{"compound": "Al₂GaScLu₄O₁₂", "space_group": "R3", "system": "-1.2% [11̄00] uniaxial strain", "method": "PBEsol", "volume [Å³ per atom]": 11.4}
{"compound": "BiSbSe₃", "space_group": "Cc", "method": "PBE", "volume [Å³ per atom]": 30.5}